DFT results

## Ba4Bi2O9 [P-1, #2]
r²SCAN + spin-orbit coupling results
remark: The undoped crystal's own electrons and holes change the coefficient by 10 μV/K or more up to 10¹⁸ per cm³ at 900 K, and the second set's often at heavier doping and lower temperature too. Those values hang on the gap, and on giving electrons and holes the same relaxation time. r2SCAN usually makes a gap too narrow. HSE06 gives these bands a gap of 2.25 eV; The holes are so heavy that they may hop rather than move in bands, which the calculation assumes
undoped Seebeck coefficient with scattering by density of states (900 K): -778 μV/K

## Zr6O11 [Pmm2]
HSE06 + spin-orbit coupling results
undoped Seebeck coefficient with scattering by density of states (600 K): 362 μV/K
undoped Seebeck coefficient with scattering by density of states (900 K): 218 μV/K